Simulation summary

| Compound | Space group | Case | Functional | Remark | Result | expt. |
|---|---|---|---|---|---|---|
| trigonal TiSi₃O₈ | P3m1, No. 156 | - | SevenNet-l3i5+D3(BJ) (machine-learned potential) | - | volume 19 Å³/atom | - |
| monoclinic Hf₃S₂Se₂Te₂ | C2, No. 5 | neutral Te antisite on the S site (Te_S), 27-atom supercell | HSE03 | - | calculated widest gap near the Fermi level 0.468 eV; calculated gap between filled and empty levels 0.468 eV | - |
| tetragonal BaLa₄ | I4/mmm, No. 139 | (101) surface plane, 7.3-Å-thick slab | r2SCAN+SOC | doubtful: it includes the strain energy of another functional's geometry | surface energy 0.7 J/m2 | - |
| Cs2H2SSe | P1 | neutral H vacancy (next to 1 S), 36-atom cell | WC | - | calculated widest gap near the Fermi level 2.771 eV; calculated gap between filled and empty levels 0.035 eV | - |
| monoclinic BeP₂ | P2₁/c, No. 14 | (100) surface plane, 7.9-Å-thick slab | HSE12s | - | calculated band gap 1.8 eV | - |
| cubic LaCu₇O₁₂ | Im-3, No. 204 | Cd incorporated on the Cu sublattice (Cd_Cu) (6-fold site), 1-in-14 replacement | HSE12s | doubtful: the cells may be in different spin or electronic states, so their differences needn't come from the stated change | density of states within about 0.4 eV of the Fermi level 0.135 states/eV per atom | - |
| orthorhombic Cu₅In | Cmmm, No. 65 | Ni incorporated on the Cu sublattice (Ni_Cu) (site 1 of 3), 1-in-30 replacement | hybrid DFT (HSE06) | - | density of states within about 0.4 eV of the Fermi level 0.256 states/eV per atom | - |
| hexagonal LaPdHg | P-62m, No. 189 | (10-10) surface plane, 6.7-Å-thick slab | hybrid DFT (HSE06) | doubtful: it includes the strain energy of another functional's geometry | surface energy 1.1 J/m2 | - |
| monoclinic BaSi₂ | C2/m, No. 12 | - | hybrid DFT (HSE06) | - | calculated band gap 0.0 eV | BaSi2 (phase not stated): band gap 1.3 eV (indirect, approximate) |
| Ni3Ge | I4/mmm | (100) surface, 7.2 Å film | hybrid DFT (HSE06) | - | calculated band gap 0.0 eV | - |
| monoclinic HfW₃Mo₄N₈ | Pm, No. 6 | - | hybrid DFT (HSE06) | - | energy of formation -0.4 eV/atom | - |
| orthorhombic Ti₃Pd₃GeSi₂ | Imm2, No. 44 | - | hybrid DFT (HSE06) | - | median energy of the optical transitions 3.049 eV | - |